DFT results

With HSE06-D3(BJ)//r²SCAN+rVV10, we obtain for the etch step (*NH)(*O)2SiF + HF(g) + HF(g) → (*NH)(*O)SiF2 + *OH + HF(g) (HF breaking the Si-O back bond, with a second HF as the proton's relay; NH in place of one of the site's O neighbours) on α-cristobalite SiO2(101) with 4.9 single silanols per nm² (1.63 nm² cell) (remark: not checked against measurements; a better way to the gas may need less) a desorption energy of the gaseous product of 0.47 eV.